Simulation summary

PBE+D3(BJ) gives In2SeS (space group P-6m2) a m_e* of 0.10 m_0.
PET-OMat-S (machine-learned potential) predicts that VMoGeSi3 (space group Amm2) has a formation energy per atom of -0.34 eV per atom.
DFT (PBE) gives a two-dimensional crystal of MoReS4 (remark: without LO-TO splitting) a maximum zone-center phonon frequency (no LO-TO splitting) of 407 cm⁻¹.
PBE+D4 gives ordered BiSbSe1.5Te1.5 (space group R3m) (-3% biaxial strain in the (0001) plane, other dimensions held) (remark: doubtful: the gap is so narrow that the bands may be inverted) a m_e* of 0.11 m_0.
rigid-ion Morse (force field) gives MgZn2O3 (space group C2/m) (+1.5% biaxial strain in the (001) plane) an atomic volume of 9.4 Å³ per atom.
DFT (PBEsol) predicts that tetragonal SnF2 has a formation energy per atom of -2.28 eV per atom. Experimentally, SnF2 (C2/c) has a formation enthalpy of -648.5 kJ/mol (298.15 K).
HSE06@PBE gives NaYZr2O6 (space group Amm2) (at 1.5 GPa) a calculated band gap of 4.96 eV.
DFT (r2SCAN) predicts that Sr2ZrTiO6 (space group Fm-3m) has a lattice parameter a of 8.058 Å, a crystallographic density D_x of 5.209 g/cm3, a mean nearest-neighbor separation of 2.146 Å, a minimum first-shell distance around Ti of 1.956 Å and a maximum distance from Ti to its first-shell neighbors of 1.956 Å.